Calculated properties

* Ni2P4Sr (space group Fddd): DFT (r2SCAN) total magnetic moment per atom 0.00 μB per atom
* F2MgMn2O8P2 (space group P-1): r2SCAN+U average volume per atom 11.7 Å³ per atom
* Ca4N4Zr (space group P-1): r2SCAN+rVV10 incompressibility 95 GPa
* Li2NiO20P4Ti4 (space group P-1): r2SCAN+U modulus of rigidity 66 GPa, Young's modulus 167 GPa